Compound, Symmetry, Case, Theory, Remark, Workfunction [eV]
orthorhombic TiMoN (110) surface, "Imma, No. 74", 7.4 Å thick film, LDA, -, 3.3
monoclinic Nb2Cr2CN (010) surface, "P21/m, No. 11", 6.1 Å thick film, HSE, doubtful: this k-mesh is coarse for a metal, 3.7